Computed values

When an O atom (bonded to 1 In and 3 Zn; 2.97 Å from the defect) at an O vacancy (charge +2; the missing O was bonded to 1 In, 1 Ga and 1 Zn; nearest metals In at 2.2 Å, Zn at 2.2 Å, Ga at 2.8 Å, Zn at 3.1 Å and In at 3.5 Å) in a-InGaZnO4 (low density, 5.24 g/cc) is calculated with HSE06 on r2SCAN geometries (remark: such values missed their lab check; a learned potential made the glass; includes a lasting rearrangement of the glass), the quadrupole coupling C_Q of ¹⁷O is 3.22 MHz.